Computed values

Within DFT (r2SCAN), a Cr-for-Zn substitution in tetragonal dizinc stannate (Zn<sub>2</sub>SnO<sub>4</sub>) (P4<sub>1</sub>22) (4a site, CN = 6 (O), d<sub>avg</sub> = 2.13 Å) (remark: this charge state isn't settled) is found to have a distance between Cr and its nearest neighbor O in the +2 charge state of 1.89 Å, a Cr displacement from the ideal lattice site, charge state +2 of 0.05 Å, a distance between Cr and its nearest neighbor O in the +1 charge state of 1.99 Å and a Cr displacement from the ideal lattice site, charge state +1 of 0.10 Å.